First-principles data

compound	symmetry	case	theory	remark	result
Hf2TiVO8	Cm	-0.75% uniaxial strain along [001]	DFT (PBEsol)	-	largest atomic spin magnetic moment 0.914 μ_B; total energy per atom referenced to zero strain 0.482 meV atom⁻¹; longitudinal stress in uniaxial tension (+) or compression (−) -1.401 GPa
orthorhombic Al2La3O9Ti	Cmmm	-	DFT (PBEsol)	doubtful	largest atomic spin magnetic moment 0.615 μ_B
Sr2NiTeO6	I4/m	-	DFT (PBE)	not the ground state	largest atomic spin magnetic moment 1.696 μ_B
trigonal GdLaO3	P3m1	-	HSE03	-	largest atomic spin magnetic moment 6.847 μ_B